Computed values

magnesium tetraboride (MgB₄) (Imma) by r²SCAN => magnetic moment 0.00 μB/atom
Rb3Cd2F7 (I4/mmm) by r²SCAN => magnetic moment 0.00 μB/atom
YGdB₈ (Cmmm) by r²SCAN => magnetic moment 0.00 μB/atom
CaMgNi6C2 (P4/mmm) by PBE => magnetic moment 0.00 μB/atom
KNaAu2S4 (P4/mnc) by r²SCAN => magnetic moment 0.00 μB/atom
Cs3Ag3As2 (R-3m) by r²SCAN => magnetic moment 0.00 μB/atom
cobalt(III) phosphate (CoPO₄) (C222₁) by r2SCAN+U => magnetic moment 0.00 μB/atom
InGd (P4/mmm) by r²SCAN => magnetic moment 0.00 μB/atom
thorium disulfide (ThS₂) (P6̄2m) by r²SCAN => magnetic moment 0.00 μB/atom
Sr₂TeCl₂ (P3̄m1) by r²SCAN => magnetic moment 0.00 μB/atom
RbRuF6 (R-3) by r²SCAN => magnetic moment 0.00 μB/atom
AuCu₃Y₄O₁₂ (Pm) by r²SCAN => magnetic moment 0.00 μB/atom
NiSr₂F₇ (C2/m) by r2SCAN+U => magnetic moment 0.00 μB/atom
In₂Ir (Fm3̄m) by r²SCAN => magnetic moment 0.00 μB/atom
AgCsCl₃ (I4/mmm) by r2SCAN+rVV10 => magnetic moment 0.00 μB/atom
BeSc₆P₂ (P6̄2m) by r²SCAN => magnetic moment 0.68 μB/atom
Rb3Mn2CAs2 (I4/mmm) by r²SCAN => magnetic moment 0.00 μB/atom
Co₅K₃S₉ (Cm) by r²SCAN => magnetic moment 0.00 μB/atom
RbLu2F7 (Cmmm) by PBE => magnetic moment 0.00 μB/atom
CaBr2 (P21/c) by r2SCAN+rVV10 => magnetic moment 0.00 μB/atom
ArCr₂CCl₂ (P3̄m1) by r2SCAN+rVV10 => magnetic moment 0.00 μB/atom
NH₄PBr₃Cl (P1̄) by r2SCAN+D4 => magnetic moment 0.00 μB/atom
calcium carbonate (CaCO₃) (P2₁3) by r²SCAN => magnetic moment 0.00 μB/atom
RbLiF2 (C2/c) by r2SCAN0 => magnetic moment 0.00 μB/atom